A Sn_Al center (site 2 of 2) in trigonal GaAl₂N₃ in P3m1, trigonal (1 in 8) was studied in PBE+D3(BJ) (remark: doubtful: it includes the strain energy of another functional's geometry), where its substitutional energy equals 5.46 eV. Within GGA-PBEsol, monoclinic GeCSi₂O₈ in C2, monoclinic is found to have a directionally averaged hole effective mass (harmonic mean) of 2.622 mₑ. A neutral Ga_Al center (site 2 of 3) in monoclinic GaAlN₂ in Cm, monoclinic (36-atom cell, from the pure elements) was studied in SevenNet-l3i5+D3(BJ) (machine-learned potential), where its formation energy E_f equals 1.88 eV. Within WC, orthorhombic InGaS₂(100) in Pmn2₁, orthorhombic (3.8 Å film) is found to have a conduction band minimum below the vacuum level of 4.47 eV.